{"compound": "Pt₃Au₅", "space_group": "P2/m, #10", "method": "r²SCAN", "mean Bader basin volume (Pt) [Å³]": 17.0, "mean Bader basin volume (Au) [Å³]": 16.6}
{"compound": "CaPd₈Zn₄", "space_group": "I4/mmm, #139", "method": "r²SCAN", "nearest neighbours (Pd–Zn) [Å]": 2.56, "nearest neighbours (Ca–Pd) [Å]": 3.01}
{"compound": "CsK₂Na₃Br₆", "space_group": "C2/m, #12", "method": "r²SCAN+rVV10", "electrons per atom (filled shells, Cs 5p)": 6.0, "band centre from the valence band top (filled shells, Cs 5p) [eV]": -6.40, "electrons per atom (filled shells, K 3p)": 6.0, "band centre from the valence band top (filled shells, K 3p) [eV]": -11.77, "electrons per atom (filled shells, Br 4p)": 5.8, "band centre from the valence band top (filled shells, Br 4p) [eV]": -0.70}
{"compound": "Sr₆MgAl", "space_group": "I4/mmm, #139", "method": "r²SCAN", "volume [Å³ per atom]": 44.6}
{"compound": "RbHgBeF6", "space_group": "C2", "method": "HSE06", "theoretical least direct gap [eV]": 2.05, "theoretical band gap with spin-orbit coupling [eV]": 1.92}
{"compound": "Re₂N", "space_group": "P6₃/mmc, #194", "method": "HSE06", "theoretical band gap [eV]": 0.00}
{"compound": "KBiSn₂Br₈", "space_group": "P2/m, #10", "method": "r²SCAN+rVV10", "electron mass (along [101]) [m_e]": 0.18, "electron mass (at 3° from [10−1]) [m_e]": 3.3, "electron mass (along b) [m_e]": 3.3}
{"compound": "Ba₃Pd₉SbP₂", "space_group": "P-3m1, #164", "method": "r²SCAN", "electrons per atom (filled shells, Sb 5p)": 3.8, "band centre from the Fermi level (filled shells, Sb 5p) [eV]": -3.32, "electrons per atom (filled shells, P 3p)": 3.8, "band centre from the Fermi level (filled shells, P 3p) [eV]": -4.14}
{"compound": "CaMg₁₄Hf", "space_group": "P4/mmm, #123", "method": "r²SCAN", "remark": "metallic, and in good metals electrons carry most of the heat", "bulk over shear modulus": 2.42, "longitudinal sound speed [km/s]": 4.98, "transverse sound speed [km/s]": 2.57, "mean sound speed [km/s]": 2.88, "Debye temperature [K]": 300, "minimum lattice thermal conductivity [W/(m K)]": 0.69}
{"compound": "KGdMgS₃", "space_group": "P2₁/m, #11", "method": "r²SCAN+rVV10", "nearest neighbours (Mg–S) [Å]": 2.37, "nearest neighbours (Gd–S) [Å]": 2.71, "nearest neighbours (K–S) [Å]": 3.20}
{"compound": "Mn2FeRh3", "space_group": "P4/mmm", "method": "r²SCAN", "interband ε2 (3 eV)": 16, "interband ε2 (5 eV)": 8.3}
{"compound": "Na₂MnSn₂S₆", "space_group": "C2/m, #12", "method": "r²SCAN", "mean electron mass [electron masses]": 0.85}
{"compound": "Pd₆PtAu₂", "space_group": "C2/m, #12", "method": "r²SCAN", "states at the Fermi level per eV per atom of its element (Pd 4d)": 1.21, "states at the Fermi level per eV per atom of its element (Pt 5d)": 1.55, "states at the Fermi level per eV per atom of its element (Au 5d)": 0.26}
{"compound": "LiSrSeBr", "space_group": "R-3m, #166", "method": "r²SCAN+rVV10", "hole mass (in the ab plane) [m_e]": 1.4, "hole mass (along c) [m_e]": 46}
{"compound": "Ba₂Eu₂ZnPtO₈", "space_group": "Pnma, #62", "method": "r²SCAN", "energy above hull [meV/atom]": 0.0, "cohesive energy [eV/atom]": 5.16, "density [g/cm³]": 7.99, "formation energy with spin-orbit coupling [eV/atom]": -2.436}
{"compound": "La₂Pt₆SiSb", "space_group": "Pmmn, #59", "method": "r²SCAN", "nearest neighbours (Pt–Si) [Å]": 2.38, "nearest neighbours (Pt–Sb) [Å]": 2.62, "nearest neighbours (La–Pt) [Å]": 3.09}